First-principles data

NiCdTi2O6 [R3]
functional: PBEsol
remark: doubtful
CBM effective mass: 4.69 m0

monoclinic sodium hydroxide, +1.5% biaxial strain in the (010) plane
functional: PBEsol
remark: doubtful
directionally averaged hole effective mass (harmonic mean): 1.295 m0